Simulation summary

According to RPBE//r2SCAN+rVV10, S-covered Nb(110) at a coverage of 1.1 S atoms/nm², starting from the clean surface (A = 0.92 nm² per surface cell) (remark: r2SCAN+rVV10 missed its lab check on level shifts) has a WF of 4.50 eV and a change in surface work function compared with the surface before modification of 0.12 eV.